r2SCAN meta-GGA gives Sc5Ge2Sb2 (Cmce) a plasma frequency of 1.62 eV, a root mean square (RMS) electron velocity on the Fermi surface of 1.65 ×10⁵ m/s, a ρ0 × λ of 33.8 ×10⁻¹⁶ Ω m², a lowest plasma frequency ωp of 1.30 eV, a maximum plasma frequency of 1.79 eV and a product of bulk resistivity and mean free path (ρ0λ) along the optimal axis of 30.0 ×10⁻¹⁶ Ω m².